Crystal & Symmetry & Case & Method & B0 [GPa] & measured \\
\hline
LaCuHg2 & Cmcm & - & PET-MAD-S 1.6 (machine-learned potential) & 65 & - \\
ordered Fe2In0.5Ga0.5 & P-3m1, trigonal & 1 + 1 superlattice & DFT (r2SCAN) & 143 & - \\
Hf2CuPd & Pmm2 & 3 + 3 superlattice & PET-OMAD-S (machine-learned potential) & 134 & - \\
Li2SiS3 & Cc, monoclinic & - & SevenNet-0 (machine-learned potential) & 28 & - \\
ordered Sr0.5Ca0.5Pd2Al & Pmm2, orthorhombic & 1 + 1 superlattice & MACE-MPA-0 (machine-learned potential) & 47 & - \\
HfAuIn & F-43m, cubic & - & DFT-PBEsol & 128 & - \\
FePdNi2 & P4/mmm, tetragonal & - & MACE-MPA-0 (machine-learned potential) & 186 & - \\
IrPtSi2 & P21/c & 2 + 2 superlattice & MACE-MPA-0 (machine-learned potential) & 207 & - \\
ordered Ba0.25Sr0.75InAs0.5P0.5 & I4mm, tetragonal & 1 + 1 superlattice & PET-MAD-S 1.6 (machine-learned potential) & 35 & - \\
Mo2Pd3Au3 & Pmmm & 1 + 1 superlattice & EAM (force field) & 154 & - \\
sphalerite zinc monoselenide & - & - & AFQMC & 66 & bulk modulus = 62.5 GPa \\
NbMoW6 & Pmmn, orthorhombic & 2 + 2 superlattice & DFT-PBEsol & 299 & - \\
V6GaNi & P-4m2, tetragonal & 2 + 2 superlattice & PET-OMat-S (machine-learned potential) & 170 & - \\
Pt4CoNi & P4/nmm, tetragonal & 2 + 2 superlattice & DFT (LDA) & 278 & - \\
Ti3Ag3Pt2 & R-3m, rhombohedral & 1 + 1 superlattice & PET-MAD-S 1.6 (machine-learned potential) & 143 & - \\
CdTiAlGa & Pmmm, orthorhombic & 1 + 1 superlattice & hybrid DFT (HSE06) & 104 & - \\
B1 indium monophosphide & - & - & DFT (LDA) & 84 & bulk modulus = 130 GPa (NaCl, high-pressure phase, extrapolated to zero pressure, ADXD) \\
ordered CuAl0.5Ga0.5O2 & P2/c, monoclinic & 2 + 2 superlattice & DFT-PBEsol & 174 & - \\
BaSrCaMg & Pm & 2 + 2 superlattice & DFT-PBEsol & 15 & - \\
PtIn2 & Fm-3m, cubic & - & DFT-PBEsol & 108 & - \\
ZrSnSi2O8 & P2/c, monoclinic & 2 + 2 superlattice & rigid-ion Morse (force field) & 228 & - \\
ordered PbSe0.5S0.5 & P4/mmm, tetragonal & 1 + 1 superlattice & DFT (r2SCAN) & 54 & - \\
Fe2Co4ZnSi & P4/mmm & 1 + 1 superlattice & DFT (LDA) & 246 & - \\
Ba3STeSe & P2/c, monoclinic & 2 + 2 superlattice & PET-OMAD-S (machine-learned potential) & 37 & - \\
CsRbAgCuTe2 & P-6m2 & 2 + 2 superlattice & PET-MAD-S 1.6 (machine-learned potential) & 27 & - \\
TaNbB4 & P6/mmm & 2 + 2 superlattice & DFT-PBEsol & 310 & - \\
MnZnMo2O8 & P-1 & 2 + 2 superlattice & SevenNet-0 (machine-learned potential) & 110 & - \\
FrZnAs & P-6m2, hexagonal & - & hybrid DFT (HSE06) & 31 & - \\
Mg2Cd2CoCu3 & P4mm & 1 + 1 superlattice & DFT (r2SCAN) & 85 & - \\
YLu & P-3m1, trigonal & 2 + 2 superlattice & hybrid DFT (HSE06) & 42 & - \\
aluminium diboride & P6/mmm, hexagonal & - & PET-OMAD-S (machine-learned potential) & 185 & bulk modulus = 170 GPa \\
Zr2CoNiGe2 & Pmc2_1, orthorhombic & 1 + 1 superlattice & SevenNet-0 (machine-learned potential) & 156 & - \\